{"formula": "gadolinium dodecaboride(001)", "sg": "Fm-3m, no. 225", "case": "7.5 Å film", "xc": "SevenNet-0 (machine-learned potential)", "surface energy [J m-2]": 2.40}
{"formula": "NbTaHfC3(110)", "sg": "I4mm, no. 107", "case": "6.7 Å film", "xc": "PBEsol", "surface energy [J m-2]": 1.72}
{"formula": "GeSiO4(010)", "sg": "Cmmm, no. 65", "case": "12.4 Å film", "xc": "MACE-MPA-0 (machine-learned potential)", "surface energy [J m-2]": 0.96}
{"formula": "wurtzite gallium nitride(10-10)", "sg": "P63mc, no. 186", "case": "8.3 Å film", "xc": "r2SCAN+rVV10", "remark": "doubtful: it includes the strain energy of another functional's geometry", "surface energy [J m-2]": 2.07}
{"formula": "SnZnHf4(010)", "sg": "C2/m, no. 12", "case": "7.3 Å film", "xc": "PBEsol", "surface energy [J m-2]": 1.98}
{"formula": "AuHf2(001)", "sg": "I4/mmm, no. 139", "case": "5.9 Å film", "xc": "PBE", "surface energy [J m-2]": 2.71}
{"formula": "NiPt3Fe2(001)", "sg": "P2/m, no. 10", "case": "19.8 Å film", "xc": "PBE", "surface energy [J m-2]": 1.79}
{"formula": "rock-salt lanthanum antimonide(110)", "case": "9.1 Å film", "xc": "PBEsol", "surface energy [J m-2]": 1.03}
{"formula": "NiPtSi(100)", "sg": "I-4m2, no. 119", "case": "3.9 Å film", "xc": "PBEsol", "surface energy [J m-2]": 1.82}
{"formula": "HfTiN2", "sg": "P-3m1", "case": "(10-10) surface, 5.3 Å film", "xc": "MACE-MPA-0 (machine-learned potential)", "surface energy [J m-2]": 1.59}
{"formula": "InYTeSe(11-20)", "sg": "R3m, no. 160", "case": "8.4 Å film", "xc": "PBEsol", "surface energy [J m-2]": 0.55}
{"formula": "AgCo(10-10)", "sg": "P63/mmc, no. 194", "case": "9.2 Å film", "xc": "EAM (force field)", "surface energy [J m-2]": 1.02}
{"formula": "In5As3Sb2(100)", "sg": "Imm2, no. 44", "case": "6.8 Å film", "xc": "PBE", "surface energy [J m-2]": 0.42}
{"formula": "RhTaO4", "sg": "I41md", "case": "(110) surface, 9.5 Å film", "xc": "revTPSS", "remark": "doubtful: it includes the strain energy of another functional's geometry", "surface energy [J m-2]": 1.39}
{"formula": "NaBiSe2", "sg": "R3m", "case": "(11-20) surface, 9.8 Å film", "xc": "PET-OMat-S (machine-learned potential)", "surface energy [J m-2]": 0.07}
{"formula": "face-centered cubic tin(111)", "case": "11.2 Å film", "xc": "r2SCAN", "surface energy [J m-2]": 0.28, "observed": "Sn (I41/amd): mean surface energy 0.68 J/m² (solid at melting point)"}
{"formula": "pyrite-type PtSb2", "sg": "Pa-3", "case": "(001) surface, 13.1 Å film", "xc": "MACE-MPA-0 (machine-learned potential)", "surface energy [J m-2]": 0.62}
{"formula": "Bi4S3Te3", "sg": "Cm", "case": "(010) surface, 4.2 Å film", "xc": "LDA", "remark": "doubtful: it includes the strain energy of another functional's geometry", "surface energy [J m-2]": 0.50}
{"formula": "γ-TiCu", "sg": "P4/nmm", "case": "(001) surface, 11.7 Å film", "xc": "PBE", "remark": "doubtful: it includes the strain energy of another functional's geometry", "surface energy [J m-2]": 2.50}
{"formula": "MgHg2", "sg": "I4/mmm", "case": "(100) surface, 3.9 Å film", "xc": "MACE-MPA-0 (machine-learned potential)", "surface energy [J m-2]": 0.44}
{"formula": "δ-titanium hydride(110)", "sg": "Fm-3m, no. 225", "case": "7.8 Å film", "xc": "r2SCAN", "surface energy [J m-2]": 1.70}
{"formula": "Sn2CuCo(10-10)", "sg": "P-3m1, no. 164", "case": "3.4 Å film", "xc": "RPBE", "remark": "doubtful: it includes the strain energy of another functional's geometry", "surface energy [J m-2]": 1.01}
{"formula": "bismuth antimonide(11-20)", "sg": "R3m, no. 160", "case": "4.4 Å film", "xc": "PBE", "remark": "doubtful: it includes the strain energy of another functional's geometry", "surface energy [J m-2]": 0.19}
{"formula": "RuNiGe4", "sg": "R-3m", "case": "(11-20) surface, 4.1 Å film", "xc": "PBE", "remark": "doubtful: it includes the strain energy of another functional's geometry", "surface energy [J m-2]": 0.84}
{"formula": "monoclinic GaInO3(001)", "sg": "C2/m, no. 12", "case": "11.8 Å film", "xc": "LDA", "remark": "doubtful: it includes the strain energy of another functional's geometry", "surface energy [J m-2]": 1.62}
{"formula": "CoPdO2 delafossite(11-20)", "case": "5.6 Å film", "xc": "r2SCAN", "remark": "doubtful: it includes the strain energy of another functional's geometry", "surface energy [J m-2]": 1.87}
{"formula": "lautite (CuAsS)", "case": "(100) face, 17.1 Å film", "xc": "PET-OMAD-S (machine-learned potential)", "surface energy [J m-2]": 0.43}
{"formula": "NaCl-type barium sulfide(001)", "case": "12.9 Å film", "xc": "PBE+D3(BJ)", "surface energy [J m-2]": 0.46}
{"formula": "PtCu3(111)", "sg": "Pm-3m, no. 221", "case": "6.4 Å film", "xc": "PBEsol", "surface energy [J m-2]": 1.74}
{"formula": "W2Ta(010)", "sg": "Fmmm, no. 69", "case": "4.6 Å film", "xc": "PET-OMat-S (machine-learned potential)", "surface energy [J m-2]": 2.80}
{"formula": "ZnBi", "sg": "Pbca", "case": "(001) surface, 8.5 Å film", "xc": "PET-OMat-S (machine-learned potential)", "surface energy [J m-2]": 0.12}
{"formula": "Ni2Al5", "sg": "C2/m", "case": "(100) surface, 8.9 Å film", "xc": "PBEsol", "surface energy [J m-2]": 1.21}